DFT results

| Compound | Space group | Case | Method | Remark | E$_{surf}$ [J m⁻²] |
|---|---|---|---|---|---|
| CaYMnZrO6 | Cc | (110) surface | DFT (r2SCAN) | may be polar | 1.35 |
| LaMoN$_{3}$ | P31c, no. 159 | (11$\bar{2}$0) facet | DFT (r2SCAN) | - | 0.83 |
| Rb$_{2}$HfTeO$_{6}$ | Fm$\bar{3}$m, no. 225 | (211) facet | r2SCAN+rVV10 | - | 1.37 |
| MoFe | R-3m | (0001) surface | DFT (r2SCAN) | - | 2.76 |
| Mn$_{2}$O(PO$_{4}$) | C2/c, no. 15 | (10$\bar{1}$) facet | DFT (r2SCAN) | - | 0.92 |
| Zn$_{2}$AuInO$_{4}$ | P$\bar{6}$m2, no. 187 | (11$\bar{2}$0) facet | DFT (r2SCAN) | - | 1.08 |
| TiMoFe$_{4}$ | F$\bar{4}$3m, no. 216 | (311) facet | DFT (r2SCAN) | - | 2.60 |
| Fr$_{3}$KPt$_{2}$BiSb$_{3}$ | Pmn2$_{1}$, no. 31 | (001) facet | r2SCAN+rVV10 | - | 0.33 |
| Fr$_{2}$PtSb$_{2}$ | Cmcm, no. 63 | (110) facet | DFT (r2SCAN) | - | 0.16 |
| Rh$_{2}$GaAs | Pmn2$_{1}$, no. 31 | (011) facet | DFT (r2SCAN) | - | 1.38 |
| Hg$_{3}$AsSe$_{4}$I | P6$_{3}$mc, no. 186 | (11$\bar{2}$3) facet | r2SCAN+rVV10 | - | 0.40 |
| FePd$_{6}$Ag | Fm$\bar{3}$m, no. 225 | (331) facet | DFT (r2SCAN) | - | 1.61 |
| Nb$_{6}$BiSb | Pm$\bar{3}$, no. 200 | (321) facet | DFT (r2SCAN) | - | 2.04 |
| MnP-type NiSi | Pnma | (012) surface, no spin | DFT (r2SCAN) | - | 1.81 |
| CaMn4Fe3O12 | Im-3 | (110) surface | DFT (r2SCAN) | - | 1.06 |
| Cs2AgAu | Fm-3m | (321) surface | DFT (r2SCAN) | - | 0.18 |